Simulation summary

gaseous AlH3(SMe2)⁺, doublet, cation of: (dimethyl sulfide)trihydridoaluminium / ωB97X-D3(BJ) / ∠(H–Al–S)_max 115 °